DFT results

According to r²SCAN, N on Ge's site in zinc-blende GeSi (F-43m) has a nearest-neighbour N–Si distance, charge state 0 of 1.85 Å, a N displacement from the ideal lattice site, charge state 0 of 0.54 Å, a nearest-neighbour N–Si distance, charge state -1 of 1.81 Å and a N displacement from the ideal lattice site, charge state -1 of 0.71 Å.